First-principles data

Within PET-OMat-S (machine-learned potential), Hg5Zn2Te7 (I-4m2) is found to have an enthalpy of formation of -0.24 eV per atom.